We ran DFT-r2SCAN on tetragonal Tl2CuZnF6 in No. 139 and found that its E_hull is 8 meV atom⁻¹, its cohesive energy is 3.60 eV atom⁻¹, its mass density is 7.55 g/cc and its DFT+SOC formation energy is -2.081 eV atom⁻¹.
We ran DFT-r2SCAN on trigonal ZnNbF6 in No. 149 and found that its formation enthalpy is -2.99 eV atom⁻¹.